Task: estimate the DFT-r2SCAN result for the Ge(Ga) defect in Cu2MnGaSe4 (I-42m, tetragonal) (1 in every 4 substituted) (remark: doubtful: it includes the strain energy of another functional's geometry).
Answer: substitution energy 0.86 eV

Task: estimate the DFT-PBEsol result for the Zr(La) defect (next to 4 Ag, 6 La and 4 Zn) in La4AgZn3 (P4/mmm, tetragonal) (1 in every 16 substituted).
Answer: substitution energy 0.46 eV